crystal & symmetry & theory & result \\
\hline
S2 Ta3 Te4 & C2/m & r²SCAN+rVV10 & shear modulus of elasticity 24.8 GPa; Young's modulus 60.0 GPa; Poisson's coefficient ν 0.21; volumetric mass density 8.22 g/cm³; bulk modulus 27.0 GPa; elastic anisotropy index Aᵁ 3.2 \\
At3 Cs1 Eu1 & Cmcm & r²SCAN+rVV10 & net magnetic moment μ 0.00 Bohr magnetons per atom \\
Co1 Hf1 Pt1 Zn1 & F-43m & r2SCAN meta-GGA & unscreened plasma frequency 3.93 eV; root mean square (RMS) electron velocity on the Fermi surface 5.72 ×10⁵ m/s; electrical resistivity times electron MFP 18.6 ×10⁻¹⁶ Ω m² \\
La2 O18 Te6 W1 & P3c1 & r²SCAN+rVV10 & electron eff. mass (ab plane) 0.63 mₑ \\
Cu2 Pd9 Zn1 & P4/mmm & r2SCAN meta-GGA & average net Bader charge per Pd atom -0.14 e; average net Bader charge per Cu atom 0.31 e; average net Bader charge per Zn atom 0.59 e \\
C2H2F3KO4S & P21/c & r²SCAN+rVV10 & pressure derivative of the band gap 151 meV/GPa; theoretical bandgap volume deformation potential αV -1.94 eV; theoretical hydrostatic deformation potential of the lowest direct gap (dE/d ln V) -2.10 eV; bulk modulus 12.9 GPa \\
Ga2 Mo1 Ni1 O6 & C2/c & r²SCAN+U shifted to the HSE06 gap & theoretical offset of the absorption onset above the band gap 0.17 eV; photon energy at which the direct absorption coefficient reaches 10 μm⁻¹ 3.29 eV; optical absorption coefficient for vertical transitions at a wavelength of 589 nm 0.13 per μm; ideal solar cell efficiency for a 0.5 μm thick absorber with direct absorption only 9.9 % \\
RbZnFe2Br8 & C2/m & r²SCAN+U+rVV10 & formation energy per atom -0.93 eV atom⁻¹ \\